Calculated properties

* MnRhCoGe [F-43m], Pd_Rh, on 1 of 8 sublattice sites: r2SCAN meta-GGA N(E) within ~0.4 eV of EF 0.271 states/eV per atom, spin polarization near the Fermi level 68.68 %, total magnetic moment per cell 41.29 μB, maximum site-projected spin moment 3.662 μB
* Pb5Se5S [C2/m]: HSE06 hybrid DFT N(E) within ~0.4 eV of EF 0.435 states/eV per atom
* Zr5AgIn3 [P63/mcm], In_Ag[0], 36-atom supercell: TASK N(E) within ~0.4 eV of EF 0.755 states/eV per atom
* Ti2TaNbC4 [Pmmm], V_Nb[0], 32-atom supercell: GGA-PBEsol N(E) within ~0.4 eV of EF 0.286 states/eV per atom